Computed values

Cs₂NaSbO₄ (I4̄, no. 82) / HSE06 hybrid DFT / calculated smallest direct gap: 4.502 eV / m_h* (harmonic average over directions): 3.335 m0